Simulation summary

According to PBEsol, Cs2MgSiTe4 (I-42m) has a static dielectric constant of 8.6.